Calculated properties

The reaction Hf(OiPr)4 → C12H27HfO4* + H* (by C-H scission; Hf(OiPr)4 = tetraisopropoxohafnium) at a full inhibitor layer of acetylacetone (enol) (bound by Hacac → C5H7O2* + ½ H2; 2.7 per nm²) on pristine W(110) (1.48 nm² surface unit cell) was studied in r2SCAN+rVV10, where its transition-state C–H distance (reacting atoms) equals 1.61 Å, its transition-state H–W distance (reacting atoms) equals 1.80 Å and its transition-state C–W distance (reacting atoms) equals 2.40 Å.
The reaction Ru(EtCp)(NC4H4) → C11H12NRu* + H* (by C-H scission; Ru(EtCp)(NC4H4) = (ethylcyclopentadienyl)(pyrrolyl)ruthenium) at a full inhibitor layer of bis(dimethylamino)dimethylsilane (bound by SiMe2(NMe2)2 → SiC6H17N2* + ½ H2; 1.9 per nm²) on pristine Ru(0001) (1.57 nm² surface unit cell) was studied in r2SCAN+rVV10 (remark: an unconfirmed saddle), where its transition-state C–H distance (reacting atoms) equals 1.49 Å, its transition-state H–Ru distance (reacting atoms) equals 1.64 Å and its transition-state C–Ru distance (reacting atoms) equals 2.05 Å.
Within r2SCAN+rVV10, the reaction Hf(NMe2)4 → C8H23HfN4* + H* (by C-H scission; Hf(NMe2)4 = tetrakis(dimethylamido)hafnium) at a full inhibitor layer of acetylacetone (enol) (bound by Hacac → C5H7O2* + ½ H2; 2.7 per nm²), less one molecule per cell, on pristine Cu(111) (1.48 nm² surface unit cell) (remark: the inhibitors move aside, over an unknown barrier) is found to have a transition-state C–H distance (reacting atoms) of 1.92 Å, a transition-state H–Cu distance (reacting atoms) of 1.86 Å and a transition-state C–Cu distance (reacting atoms) of 2.63 Å.
Within r2SCAN+rVV10, the reaction MoCp2H2 → C10H11Mo* + H* (by C-H scission; MoCp2H2 = bis(cyclopentadienyl)dihydridomolybdenum) at a full inhibitor layer of bis(dimethylamino)dimethylsilane (bound by SiMe2(NMe2)2 → SiC6H17N2* + ½ H2; 2.0 per nm²) on pristine Mo(110) (1.54 nm² surface unit cell) (remark: the inhibitors move aside, over an unknown barrier) is found to have a transition-state C–H distance (reacting atoms) of 1.49 Å, a transition-state H–Mo distance (reacting atoms) of 1.82 Å and a transition-state C–Mo distance (reacting atoms) of 2.21 Å.
The reaction Ru(EtCp)2 → C14H17Ru* + H* (by C-H scission; Ru(EtCp)2 = bis(ethylcyclopentadienyl)ruthenium) at a full inhibitor layer of ethanol (bound by EtOH → C2H5O* + ½ H2; 5.4 per nm²) on pristine Co(0001) (1.47 nm² surface unit cell) was studied in r2SCAN+rVV10 (remark: an unconfirmed saddle; the inhibitors move aside, over an unknown barrier), where its transition-state C–H distance (reacting atoms) equals 2.03 Å, its transition-state H–Co distance (reacting atoms) equals 1.84 Å and its transition-state C–Co distance (reacting atoms) equals 3.52 Å.